| Formula | Case | Theory | VBM depth below vacuum [eV] |
|---|---|---|---|
| thortveitite-type yttrium pyrosilicate (110) surface | slab thickness = 16.1 Å | PBE | 6.3 |